## monoclinic TiSi2O6 [C2]
G₀W₀@r2SCAN, before the exciton results
calculated G0W0 band gap without excitonic effects: 7.71 eV

## orthorhombic RhSn12Ge2TaO32 [Fmmm]
G₀W₀@r2SCAN, before the exciton results
calculated G0W0 band gap without excitonic effects: 1.99 eV